Simulation summary

HSE06 predicts that Ti2Zn (space group No. 194) (with the lattice vectors of Ti2Al) has an electron spin polarization in an energy window around EF of 12.41 % and a highest spin magnetic moment among all atomic sites of 1.218 μB.